DFT results

## CaSn₂Se₃ in No. 71
r²SCAN results
lattice constant a: 4.249 Å
lattice constant b: 5.998 Å
lattice constant c: 12.80 Å
density: 5.234 g/cm³
mean distance to the nearest neighbour: 2.988 Å
mean distance from Ca to its 6 nearest neighbours: 2.984 Å

## SrCd2PbTeSe3 in Pm
evGW0@r²SCAN results
computed band gap: 2.18 eV

## InGa₃P₃Sb in No. 160, +1% biaxial strain parallel to (0001)
r²SCAN results
strain normal to the (0001) plane: -0.446 %

## BeHg2Te3 in P3m1
r²SCAN results
lowest optical phonon at the zone centre (negative if imaginary): 17.99 cm⁻¹
mean lattice thermal conductivity at 300 K: 0.738 W/(m K)
lattice thermal conductivity across the c axis at 300 K: 0.800 W/(m K)
lattice thermal conductivity along the c axis at 300 K: 0.615 W/(m K)
mean lattice thermal conductivity at 300 K with a single isotope of each element: 0.741 W/(m K)

## Ta₃VW₂C₃ in No. 156
TM results
density of states within about 0.2 eV of the Fermi level: 0.404 states/eV per atom

## La₆BiO₁₂ in No. 148
HSE06 results
volume: 16.4 Å³/atom

## LiPbSeI in No. 160
r²SCAN results
energy of formation: -1.05 eV/atom

## Ce₃Ni₂O₆ in No. 139
GGA-PBEsol results
energy of formation: -2.57 eV/atom

## SrRuIrS₆ in No. 149
optB88-vdW results
remark: doubtful: it relaxed to a cell whose proportions differ from the given one's by over 8%
density of states within about 0.2 eV of the Fermi level: 0.723 states/eV per atom

## Ca₃ZnO in No. 221
r²SCAN results
density of states within about 0.2 eV of the Fermi level: 0.555 states/eV per atom

## Mg₂Cd₃Se₃Te₂ in No. 160, -1.2% axial strain in the [0001] direction
HSE06 results
computed smallest direct gap: 1.286 eV
energy relative to the unstrained cell: 0.785 meV/atom
uniaxial stress, positive in tension: -0.680 GPa

## CoSi₂ in No. 140
r²SCAN results
density of states within about 0.4 eV of the Fermi level: 0.338 states/eV per atom

## Sr₂ScO₄ in No. 139
LDA results
volume: 14.3 Å³/atom

## In2GaAl3Sb6 in C222
PBEsol+D3 results
computed band gap: 0.54 eV

## Pb₃Sn₂S₂Se₃ in No. 160, under biaxial strain of -1.5% in the (11-20) plane, other dimensions fixed
r²SCAN results
energy relative to the unstrained cell: 2.780 meV/atom
mean in-plane stress, positive in tension: -1.420 GPa

## Ir₂AuZn₃ in No. 65
r²SCAN results
lowest optical phonon at the zone centre (negative if imaginary): 66.37 cm⁻¹

## Mo₂S₂SeTe in No. 8
SG4 results
remark: doubtful: it includes the strain energy of another functional's geometry
energy of formation: -0.71 eV/atom

## ZnBiI in No. 63, +1.6% axial strain in the [001] direction
LDA results
volume: 34.1 Å³/atom

## Zn₂Cd₃SSe₄ in No. 44, +1.5% biaxial strain parallel to (001)
GGA-PBEsol results
lowest optical phonon at the zone centre (negative if imaginary): 38.89 cm⁻¹

## Sr2SiO4 in I4/mmm
r²SCAN results
mean electron mass: 0.55 m_e

## NbIr₂ in No. 63
BEEF-vdW results
remark: doubtful: it includes the strain energy of another functional's geometry
energy of formation: -0.45 eV/atom

## RuPt in No. 123, strained +1.8% in shear between [100] and [001]
GGA-PBEsol results
density of states within about 0.2 eV of the Fermi level: 1.342 states/eV per atom
mean Fermi velocity: 4.821 10⁵ m/s
energy relative to the unstrained cell: 3.327 meV/atom
shear stress: 4.104 GPa

## TiSn₂Te₆ in No. 162
HSE06+D3(BJ) results
bulk modulus: 45 GPa

## BeZn₄SeTe₄ in No. 44
r²SCAN results
volume: 26.1 Å³/atom